We ran PBE0-D3(BJ)//ωB97X-D3(BJ) on the pre-reaction complex for the gas-phase abstraction reaction In(CH3)3 + Cl → In(CH2)(CH3)2 + HCl (doublet state) (remark: not checked against measurements) and found that its enthalpy at 298 K with respect to the infinitely separated reactants is -186.0 kJ mol⁻¹.
When the gas-phase electron-impact dissociative ionization GaCl2(OSiH3) + e⁻ → Cl⁺ + GaCl(OSiH3) + 2e⁻ is calculated with PBE0-D3(BJ)//ωB97X-D3(BJ) (remark: not checked against measurements), the thermochemical reaction threshold ΔE(0 K) is 17.08 eV.
We ran hybrid DFT (HSE06) on interstitial Si in ZnInGaO4 (R3m) (remark: this charge state isn't settled) and found that its d_min(Si–O), q = +2 is 1.70 angstrom.
We ran r2SCAN on r2SCAN+rVV10 geometries on an O atom (in CO; bonded to C) of reacted CO (inserted into a surface Si-N bond) on a-Si3N4 surface at coverages of 4.3 nm⁻² for NH2 and 4.3 nm⁻² for NH (θ = 0.86 nm⁻²) (remark: one small patch, and a learned potential made the glass; the surface is metastable, as it has a lower form; other products may be lower) and found that its ground-state QTAIM charge of O is -1.22 e, its Q_Bader of O (final state, incl. core-hole charge) is -0.70 e and its adsorbate Bader electron gain in the core-hole state (overstates charge transfer) is 0.48.
We ran hybrid DFT (HSE06) on Pt at the Hf position (Pt_Hf) in hafnium zirconate (Pc, No. 7) (spin state with total moment 1 μB for defect charge -1 and 0 μB for defect charge -2, metastable form of the defect at charge -1) (remark: such barriers missed their lab check, and real ones can be far lower) and found that its classical electron capture barrier at charge -1 from the configuration coordinate diagram is 0.91 eV and its Marcus barrier for electron capture in charge state -1 is 1.20 eV.
When WAl5(10-12) (P6322, No. 182) (outer planes as cut: Al2/AlW/Al2/Al2 at depths of 0.0/0.5/1.0/1.5 Å) is calculated with r2SCAN+rVV10//rev-vdW-DF2 (remark: not checked against measurements), the specific surface energy (at mid-range chemical potentials) is 2.34 J/m^2.
We ran ωB97M-V//ωB97X-D3(BJ) on gaseous MoH2Cl2 (name: dichlorodihydridomolybdenum) (remark: not checked against measurements) and found that its vertical ionization energy is 9.13 eV, its vertical electron affinity EA_v is 1.83 eV, its adiabatic electron affinity (AEA) is 2.47 eV and its E(neutral) − E(anion) at the anion's equilibrium geometry is 2.92 eV.
When the gas-phase dissociation WCp2 → WCp + Cp is calculated with ωB97M-V//ωB97X-D3(BJ) (remark: not checked against measurements; a ground state's spin is unsure; a structure keeps a stray imaginary mode), the bond dissociation energy at 0 K is 6.05 eV.
We ran HSE06-D3(BJ)//r2SCAN+rVV10 on the reaction GeH4(g) → GeH3* + H* (dissociative adsorption) at neighbouring atoms of two dimers in one row (bare Si and bare Si) on clean Si(001)-2×1 (2.36 nm² cell) (remark: not checked against measurements) and found that its ΔE_ads before reaction (negative if bound) is -0.54 eV and its ΔE_rxn from the separated reactants to the product, at the most favourable site found is -2.29 eV.
We ran r2SCAN ΔSCF on r2SCAN+rVV10 geometries on a surface Ru atom (bonded to 6 Al and 4 Ru, and to Cl of the adsorbate; level with the adsorbate-free surface's top heavy atom; one of 3 alike) beside reacted WCl5 (split into Cl3W (on Al and Ru) and 2 × Cl (on Al and Ru)) on RuAl(110) (clean surface) (θ = 1.00 nm⁻²) (remark: its lab check passed, but had no case like this; its calibration, in a metal, may not carry over; other products may be lower) and found that its ruthenium 3d5/2 electron binding energy below the Fermi level after calibration against a single experimental peak is 278.64 eV.
We ran r2SCAN+rVV10//rev-vdW-DF2 on the B-transfer step from adsorbed BNB to the Mo(110) surface, BNB* → BN* + B* (remark: the same calculation in rev-vdW-DF2 missed its lab check) and found that its reaction barrier measured from the adsorbed reactant is 1.20 eV.
When the aqueous cleavage of the Si-N bond of Si(NHSiH3)(OH)2-NHSiH3 (a cluster model of silicon nitride) by acid hydrolysis with H3O⁺ (3 further explicit waters, etchant at 1 mol/L, associative path) is calculated with PBE0-D3(BJ)/SMD//B3LYP-D4 (remark: this method missed its lab check; ωB97M-V's Si-N barriers are far below those from measured etch rates), the overall free-energy barrier ΔG‡ (25 °C, largest climb from the reactants or any earlier minimum) is 45.2 kJ mol⁻¹ and the log₁₀(k_TST/s⁻¹) per bond (25 °C, [etchant] = 1 M) is 4.9.